First-principles data

compound  space group  system  method  remark  result
rutile tin dioxide  -  vacancy-Zn pair (VO–ZnSn), charge 0, atom: O with 2 Sn at 2.00 to 2.02 Å and 1 Zn at 2.10 Å, 2.1 Å from the defect  r2SCAN  -  ground-state partial charge on oxygen from Bader analysis -1.28 e; change in O Bader charge relative to the perfect crystal 0.01 e
cubic Sc2O3  Ia-3  vacancy of O next to a vacancy of Sc, charge -1, on the Sc site with 6 O at 2.08 to 2.16 Å, atom: O with 3 Sc at 1.97 to 2.04 Å, 2.4 Å from the defect  HSE06 ΔSCF on r2SCAN geometries  such values missed their lab check  ΔBE(O 1s) vs. defect-free bulk -1.13 eV
Si–N bond-breaking step in wet etching of silicon nitride by aqueous HF2⁻ (SiF-NH at one corner of a Si4(NH)6 cage cluster, H at the others)  -  3 extra explicit H2O, [etchant] = 1 M, associative pathway  ωB97M-V/SMD//B3LYP-D4  this method missed its lab check; ωB97M-V's Si-N barriers are far below those from measured etch rates  gas-phase electronic term ΔE‡_gas of the Gibbs energy of activation at 25 °C -41.2 kJ mol⁻¹; continuum solvation contribution to the Gibbs energy of activation at 25 °C 21.8 kJ mol⁻¹; vibrational zero-point term in the activation Gibbs energy at T = 25 °C 5.4 kJ mol⁻¹; thermal enthalpy term ΔH‡_therm of the Gibbs energy of activation at 25 °C 3.8 kJ mol⁻¹; entropic contribution (−TΔS‡) to the Gibbs free energy of activation at 25 °C 46.2 kJ mol⁻¹
α-quartz SiO2  P3221  vanadium (V, which isn't a vacancy) on Si's site, net spin 0 μB at charge +1 and 1 μB at charge 0  HISS  this method missed its lab check  donor level (1+/0) above Ev 3.07 eV; donor ionization energy (1+/0) 5.91 eV
amorphous InGaZnO4  -  O atom (bonded to 1 In, 1 Ga and 1 Zn; 2.75 Å from the defect) at an O vacancy holding one H (charge -1; as H on metal; the missing O was bonded to 1 Ga and 2 Zn; nearest metals Zn at 1.9 Å, Ga at 2.0 Å, Zn at 2.1 Å, Ga at 2.6 Å and Zn at 2.9 Å)  r2SCAN  such values missed their lab check; a learned potential made the glass; metals trap two of the electrons, and in HSE06 such forms are almost never as stable as charge +1; includes a lasting rearrangement of the glass  C_Q(¹⁷O) 3.39 MHz; ηQ 0.32
β phase of the clean GaAs(001)-c(4×4) surface  -  reaction Zn(CH3)2(g) → ZnCH3* + CH3* (dissociative adsorption) at the two atoms of one dimer (bare As and bare As), central member of a block of dimers, supercell area 1.28 nm²  transition-state theory on HSE06-D3(BJ)//r2SCAN+rVV10  r2SCAN+rVV10 missed its lab check on barriers; other bonds change too  log10 of the rate in s⁻¹ per unoccupied site for gas-phase reactant at 1 Torr crossing the barrier at 400 °C -3.5; log10 of the rate in s⁻¹ per unoccupied site for gas-phase reactant at 1 Torr crossing the barrier at 550 °C -2.5; log10 of the rate in s⁻¹ per unoccupied site for gas-phase reactant at 1 Torr crossing the barrier at 700 °C -1.7; log10 k_ads→TS (k in s⁻¹) at 400 °C 3.2; log10 k_ads→TS (k in s⁻¹) at 550 °C 5.0; log10 k_ads→TS (k in s⁻¹) at 700 °C 6.2
rhodium (211) surface with adsorbed CH3  -  supercell area of 1.07 nm²  rev-vdW-DF2  -  Φ(θ = 10.3 nm⁻²) 4.47 eV; mean Bader charge per adsorbate at 10.3 per nm² -0.16 e
HfSiO4  I41/amd  B on Hf's site  r2SCAN  -  Q_Bader(B), q = +3 2.45 e; Q_Bader(B), q = +2 2.45 e; Q_Bader(B), q = -1 2.45 e
polar orthorhombic (Pca21) HfO2 with La on 12.5% of the cation sites, Ti on 6.25% of the cation sites and compensating vacancies on 3.12% of the O sites  -  stress-free, one quasi-random Hf26La4Ti2O62 cell, uniform polarization reversal through the tetragonal structure  r2SCAN+rVV10  not checked against measurements; the polar phase is strongly distorted; the tetragonal structure is distorted; the reversed state isn't stable  barrier to the t-phase 16.4 meV per formula unit
BH3 + PH3 dissociation channel of the isolated BH3(PH3) molecule  -  -  PBE0-D3(BJ)//ωB97X-D3(BJ)  not checked against measurements  BDE at 0 K 1.15 eV
clean (100)-oriented TiN surface  -  reaction MeSH → SMe* + H* (by S-H scission, with the H going to the surface's N; MeSH = methanethiol), surface cell area 1.16 nm²  optB88-vdW//r2SCAN+rVV10  not checked against measurements  ΔE, separated reactants → adsorbed products -0.66 eV
bare m-HfO2(-111) surface  -  surface O atom (bonded to H and 2 Hf; 0.1 Å above the adsorbate-free surface's top heavy atom) beside reacted acetic acid (split into C2H3O2 (on Hf) and H (on O)), θ = 0.76 nm⁻²  r2SCAN+rVV10  other products may be lower  oxygen–hydrogen bond length 0.96 Å; d_min(O–Hf) 2.16 Å; max. O-Hf bond distance 2.20 Å
zincblende zinc selenide  -  N-for-Se substitution (NSe), each chemical potential set to the energy per atom of the pure element  r2SCAN with HSE06 band edges  not checked against measurements  defect formation energy at mid-gap 2.45 eV; most stable charge state with the Fermi level at midgap -1 e
transition state of the gas-phase protolysis Mo(CH2CHCH2)Cp(CO)2 + HCOOH → Mo(HCOO)Cp(CO)2 + CH3CHCH2  -  reaction path with spin multiplicity 1  ωB97X-D3(BJ)  -  interatomic distance R(Mo-C) of the cleaving bond 2.16 Å; Mayer bond order for the Mo-C bond being cleaved 1.78; interatomic distance R(H-O) of the cleaving bond 1.58 Å; Mayer bond order for the H-O bond being cleaved 0.22; d(Mo–O) of the forming bond 3.45 Å; Mayer bond order of the incipient Mo···O bond 0.07
[Cu(C4H4NO2)(H2O)] in water  -  linear, singlet, ligand bound by 1 amide N; ligand, in any protonation state: succinimidate  B3LYP-D4/C-PCM with no outer waters  -  r(O–H) for the most positive H 0.973 Å; zero-point vibrational energy 275.5 kJ mol⁻¹; coordination number of Cu 2
amorphous indium gallium zinc oxide with an atomic ratio of In:Ga:Zn = 2:3:1  -  H atom (no metal; nearest O at 2.27 and 2.44 Å; H at 0.748 Å) at an O vacancy holding two H (charge +1; as H2; the missing O was bonded to 1 In, 2 Ga and 1 Zn; nearest metals Ga at 2.1 Å, Ga at 2.3 Å, In at 2.4 Å, Zn at 2.8 Å and Ga at 3.4 Å)  LAK on r2SCAN geometries  not checked against measurements; a learned potential made the glass; this form is never the stable one in HSE06  isotropic part of the ¹H hyperfine tensor 21.5 MHz; ¹H HFCC (smallest-magnitude principal component) 18.7 MHz; ¹H hyperfine interaction along the principal axis of second-strongest coupling 21.3 MHz; principal ¹H hyperfine coupling constant of greatest magnitude 24.5 MHz
one Ta atom on a free-standing octahedral (1T) TiS2 monolayer missing one S atom from the upper face and a nearest S atom from the lower face  -  -  RPBE on r2SCAN+rVV10 geometries  not checked against measurements; the empty opening is metastable; a trap on the path costs more to leave; assumes that the spin changes freely  ΔE‡ for passage through the sheet, relative to the landing site 1.32 eV
Au  Fm-3m  free-standing 1.47 nm diameter [111] nanowire, 69 atoms per repeat  RPBE on rescaled r2SCAN geometries  this method missed its lab check on elements' work functions  electron work function 4.80 eV
wz-AlN:Li,Ta with 16.7% Li and 16.7% Ta as percentages of all cation sites  -  fully relaxed, single Al32Li8Ta8N48 SQS, single domain  r2SCAN  not checked against measurements  elastic tensor component C11 283 GPa; elastic tensor component C12 133 GPa; elastic tensor component C13 106 GPa; elastic tensor component C33 173 GPa; elastic tensor component C44 102 GPa
reaction Si(CH3)(N(C(CH3)(NCH3))(CH3))* → SiN(C(CH3)(NCH3))(CH3)* + CH3* on Ir(111)  -  -  optB88-vdW//rev-vdW-DF2  not checked against measurements  reaction energy for separately adsorbed reactants and products 0.70 eV
Pd_Mo defect 3.1 Å beneath the Si-terminated surface of tetragonal MoSi2(112)  -  -  rev-vdW-DF2  -  z(Pd) − z(top atoms of clean surface) -3.21 Å; Δr(Pd) relative to the lattice site 0.14 Å; nearest Pd–Si separation 2.54 Å; Pd Bader charge -0.68 e; maximum host-atom displacement Δr_max 0.27 Å
B1 magnesium oxide  -  Pd-for-Mg substitution (PdMg)  DD-RSH-CAM  -  Pd–O nearest-neighbour bond length for charge +2 1.99 Å; Pd displacement from the ideal lattice site, charge state +2 0.00 Å; Pd–O nearest-neighbour bond length for charge +1 2.03 Å; Pd displacement from the ideal lattice site, charge state +1 0.00 Å; Pd–O nearest-neighbour bond length for charge 0 2.19 Å; Pd displacement from the ideal lattice site, charge state 0 0.00 Å
additional ruthenium atom in the amorphous Y2Si2O7 matrix  -  charge state +4, EF at midgap, averaged over the lowest-energy site of each cell  DD-PBE0 on r2SCAN geometries  not checked against measurements; a learned potential made the glass  incorporation energy relative to an isolated Ru atom -0.82 eV
single Ru adatom on W(110) with 0.25 ML Zn substituted into the top layer  -  -  r2SCAN+rVV10  the added element's arrangement is assumed  d(ad–W), shortest, most stable site 2.41 Å; zad − z_top(clean) at the lowest-energy site 1.51 Å; Bader charge at the most stable site -0.65 e; unsigned Hirshfeld spin moment of the adatom in its ground-state adsorption site 0.00 Bohr magnetons